Computed values

Crystal  Space group  Case  Functional  Result
TiTa2Mn3  #123  -  PBEsol+DMFT  long-time d-shell moment in the paramagnet (maximum over sites) 0.244 μB; highest instantaneous on-site magnetic moment of the d electrons 1.842 μB; quasiparticle mass enhancement 1.323
CrIr3  #221  -0.75% (110) biaxial strain  PBEsol+DMFT  long-time d-shell moment in the paramagnet (maximum over sites) 1.014 μB; highest instantaneous on-site magnetic moment of the d electrons 2.261 μB; quasiparticle mass enhancement 1.708
SrVNO2  #99  -  PBEsol+DMFT  long-time d-shell moment in the paramagnet (maximum over sites) 0.042 μB; highest instantaneous on-site magnetic moment of the d electrons 1.509 μB
AlB2-type MnB2  P6/mmm  -  PBEsol+DMFT  long-time d-shell moment in the paramagnet (maximum over sites) 1.808 μB; highest instantaneous on-site magnetic moment of the d electrons 2.494 μB
MgRh2In  Fm-3m  -  PBEsol+DMFT  long-time d-shell moment in the paramagnet (maximum over sites) 0.042 μB; highest instantaneous on-site magnetic moment of the d electrons 1.087 μB; quasiparticle mass enhancement 1.140
Hf2VAu  #123  -  PBEsol+DMFT  long-time d-shell moment in the paramagnet (maximum over sites) 0.883 μB; highest instantaneous on-site magnetic moment of the d electrons 2.050 μB; quasiparticle mass enhancement 1.513
Zr3Mo  #71  -  PBEsol+DMFT  long-time d-shell moment in the paramagnet (maximum over sites) 0.103 μB; highest instantaneous on-site magnetic moment of the d electrons 1.732 μB; quasiparticle mass enhancement 1.031
Co3Al2Ge  Cmmm  on the lattice of Co3Ga2Ge  PBEsol+DMFT  long-time d-shell moment in the paramagnet (maximum over sites) 0.316 μB; highest instantaneous on-site magnetic moment of the d electrons 1.358 μB; quasiparticle mass enhancement 1.628
TaNbMoMn  #44  -  PBEsol+DMFT  long-time d-shell moment in the paramagnet (maximum over sites) 0.341 μB; highest instantaneous on-site magnetic moment of the d electrons 2.012 μB; quasiparticle mass enhancement 1.271
V2NbCN2  #44  -  PBEsol+DMFT  long-time d-shell moment in the paramagnet (maximum over sites) 0.101 μB; highest instantaneous on-site magnetic moment of the d electrons 1.712 μB; quasiparticle mass enhancement 1.193
Mn6MoW2  #69  -  PBEsol+DMFT  long-time d-shell moment in the paramagnet (maximum over sites) 2.051 μB; highest instantaneous on-site magnetic moment of the d electrons 2.774 μB
MgRuAgSi  #216  -  PBEsol+DMFT  long-time d-shell moment in the paramagnet (maximum over sites) 0.127 μB; highest instantaneous on-site magnetic moment of the d electrons 1.377 μB; quasiparticle mass enhancement 1.142